Computed values

- FeB4 (Pnnm), (010) surface, 7.9 Å film: DFT-r2SCAN (remark: doubtful) E_vac − E_F 5.72 eV
- PtPdSi2 (Pmc2_1), (010) facet, 12.0 Å slab: WC E_vac − E_F 4.84 eV
- SrBiTe2F, neutral Te-on-Bi antisite in a sheet, 20-atom cell: DFT-PBEsol (remark: doubtful: the k-mesh, or the interpolation on it, may be too coarse) E_vac − E_F 4.45 eV
- HfSiS (P4/nmm), (100) facet, 5.3 Å slab: RPBE E_vac − E_F 4.26 eV
- CoAg (P-6m2), (11-20) surface, 5.3 Å film: DFT-PBEsol E_vac − E_F 4.39 eV
- SeS (P4/mmm), (001) facet, 8.2 Å slab: DFT (LDA) E_vac − E_F 5.40 eV
- Mg2AuCd (Fm-3m), (110) surface, 7.1 Å film: PBE+D3(BJ) E_vac − E_F 4.04 eV
- TaV (Cmmm), (100) facet, 6.4 Å slab: DFT-PBEsol E_vac − E_F 3.86 eV
- NiSi, (100) film, about 10 Å thick: RPBE E_vac − E_F 4.71 eV
- MoAlB MAB phase (Cmcm), (001) surface, 4.6 Å film: DFT-PBEsol E_vac − E_F 4.45 eV
- NbSe2, arsenic-for-selenium substitution in a sheet, 3.12% As doping: optB88-vdW (remark: doubtful: the cells may differ in a second way, such as a distortion that only some of them made, so their differences needn't come from the stated change) E_vac − E_F 5.61 eV
- TaNbRu2 (P4/mmm), (110) surface, 4.3 Å film: DFT-PBE E_vac − E_F 4.34 eV